First-principles data

Task: estimate the r²SCAN result for In₃Sc₅ in No. 139 (remark: doubtful: it includes the strain energy of another functional's geometry).
Answer: energy relative to the P4/mmm structure -6.42 meV/atom

Q: What does HSE give for Y2ZnIn in Amm2 (remark: doubtful: it includes the strain energy of another functional's geometry)?
A: The energy relative to the P4/mmm structure is 50.32 meV/atom.